Simulation summary

Ba-Mg-Al compound BaMg₃Al₂ [P6/mmm, hexagonal], wavelength: 250, thickness: 10 by PBEsol, from the optical spectrum => plasma frequency ωp of the free electrons 4.50 eV
Pt-Cu-Al compound Pt₃CuAl₈ [I4/mmm, tetragonal], wavelength: 532, thickness: 10 by r2SCAN, from the optical spectrum => plasma frequency ωp of the free electrons 7.29 eV